[r²SCAN on r²SCAN+rVV10 geometries] Cu(111) (clean surface), surface Cu atom (bonded to 9 Cu, and to Ga of the adsorbate; level with the adsorbate-free surface's top heavy atom; one of 3 alike) beside intact adsorbed GaCl, surface concentration Γ = 1.14 nm⁻²: ground-state QTAIM charge of Cu = -0.09 e, Bader atomic charge q(Cu) in the core-hole final state, hole charge counted = 0.40 e